Calculations on an ultrathin sheet of SeTeW with Stillinger-Weber (force field) yield a lowest optical phonon at the zone centre (negative if imaginary) of 96.33 cm⁻¹. With PBE, we obtain for BiLi2O6V in P4/m (6 GPa) a lattice constant a of 5.298 Å, a lattice constant c of 3.938 Å, a density of 5.556 g/cm³, a mean distance to the nearest neighbour of 1.985 Å and a mean distance from the V site to its 6 nearest neighbours of 1.893 Å.